First-principles data

Sn2GeSi (space group P63mc), neutral Ge-on-Si antisite, 32-atom cell, from the pure elements
functional: revTPSS
remark: doubtful: it includes the strain energy of another functional's geometry
formation enthalpy: -0.3 eV

YCd$_{2}$BiO$_{6}$ (space group R3, No. 146), neutral O$_\text{i}$ defect, 30-site supercell, all Δμ = 0 relative to the elemental phases
functional: DFT-PBEsol
formation enthalpy: 1.2 eV